Calculated properties

We ran LAK ΔSCF on r2SCAN geometries on an O atom (neighbours Ga at 1.84 Å (which has 4 O), Ga at 1.86 Å (5 O), In at 2.16 Å (5 O); 2.59 Å from the defect) at interstitial H (charge -1; as H on metal; nearest metals Zn at 1.7 Å, In at 1.9 Å, Zn at 2.7 Å, In at 2.9 Å and Ga at 3.3 Å) in amorphous InGaZnO4 (remark: not checked against measurements; a learned potential made the glass; usually not the lowest form at this charge; includes a lasting rearrangement of the glass; without the cell's charged background, about 0.2 eV higher per unit of positive charge) and found that its E_B(O 1s) − ⟨E_B(O 1s, defect-free film)⟩ is 0.46 eV.
We ran r2SCAN ΔSCF on C on Si's site next to P on Si's site in alpha-quartz SiO2 (space group P3221) (charge +1, atom: O with 1 P at 1.47 Å, 1.5 Å from the defect) (remark: such values missed their lab check) and found that its E_B(O 1s) − E_B(O 1s, perfect crystal) is -0.66 eV, its initial-state O 1s binding-energy shift with respect to the pristine crystal is -0.44 eV and its screening contribution to the O 1s binding-energy shift with respect to the pristine crystal is -0.22 eV.
We ran PBEsol ΔSCF on r2SCAN geometries on a complex of interstitial O and interstitial O in ordered Hf0.5Zr0.5O2 (space group No. 7) (polar orthorhombic phase, Hf and Zr in alternate (001) planes, charge +2, on the O site with 2 Hf at 2.04 to 2.13 Å and 1 Zr at 2.17 Å and the O site with 2 Zr at 2.04 to 2.16 Å and 1 Hf at 2.13 Å, atom: O with 1 O at 1.47 Å, 1 Hf at 2.04 Å and 1 Zr at 2.19 Å, part of the defect) (remark: such values missed their lab check) and found that its O 1s core-level shift with respect to the site-averaged pristine bulk value is 2.57 eV.
We ran r2SCAN ΔSCF on an O atom (of a hydroxyl; neighbours Zn at 1.91 Å (which has 5 O), Ga at 2.02 Å (5 O); H at 0.967 Å; 0.97 Å from the defect) at interstitial H (charge -1; as a hydroxyl; nearest metals Zn at 2.3 Å, Ga at 2.4 Å, Zn at 2.9 Å, In at 2.9 Å and Ga at 3.0 Å) in a-InGaZnO (In:Ga:Zn = 1:2:1) (remark: a learned potential made the glass; metals trap two of the electrons, and in HSE06 such forms are almost never as stable as charge +1; includes a lasting rearrangement of the glass; without the cell's charged background, about 0.2 eV higher per unit of positive charge) and found that its E_B(O 1s) − ⟨E_B(O 1s, defect-free film)⟩ is 1.09 eV.
When an O atom (bonded to 3 Hf at 2.10 to 2.14 Å; 3.4 Å from the defect's centre; 2.3 Å into the amorphous HfO2 from the interface) at a Si dangling bond (backed by three Si) with P in place of the Si (charge 0; 0.5 Å into the Si from the interface) in a stack of Si(001)–HfO2 interface is calculated with PBEsol ΔSCF on HSE06 geometries (remark: atoms' shifts narrowly missed their lab check; one small model of the interface), the O 1s BE shift (reference: mean peak position inside the amorphous HfO2, defect absent) is -0.11 eV, the initial-state term of the O 1s XPS chemical shift, measured from the mean peak position within the amorphous HfO2 layer of the model without the defect is 0.04 eV and the screening contribution to the O 1s binding-energy shift with respect to the average inside the a-HfO2 without the defect is -0.15 eV.
We ran HSE06 ΔSCF on r2SCAN geometries on a complex of C at the O position and Mg at the Zr position in m-zirconia (charge +2, on the O site with 3 Zr at 2.05 to 2.16 Å, atom: O with 1 C at 1.31 Å, 1 Mg at 2.22 Å and 2 Zr at 2.47 to 2.65 Å, 1.3 Å from the defect) (remark: such values missed their lab check) and found that its O 1s BE shift referenced to the same crystallographic site in the pristine host is 2.87 eV and its O 1s core-level shift with respect to the site-averaged pristine bulk value is 2.62 eV.
When an O atom (in C3H5O; bonded to C, and to Ir of the surface) of reacted EtCOOH (split into C3H5O (on Ir and O) and OH (on Ir)) on Ir(111)-(2×2) with 0.25 ML of O in fcc sites (surface concentration Γ = 0.98 nm⁻²) is calculated with r2SCAN ΔSCF on r2SCAN+rVV10 geometries (remark: not checked against measurements; other products may be lower), the core-level O 1s binding-energy shift (relative to O bonded to C in gaseous EtCOOH, after adding the adsorbate-free surface's work function) is -1.25 eV, the initial-state part of the O 1s shift (relative to O bonded to C in gaseous EtCOOH, after adding the adsorbate-free surface's work function) is 2.08 eV and the final-state (screening) part of the O 1s shift (relative to O bonded to C in gaseous EtCOOH, after adding the adsorbate-free surface's work function) is -3.33 eV.
When hexagonal lanthanum oxide (space group No. 164) (atom: O with 4 La at 2.37 to 2.45 Å) is calculated with r2SCAN ΔSCF (remark: such values missed their lab check), the O 1s core-level shift with respect to the site-averaged pristine bulk value is 0.13 eV.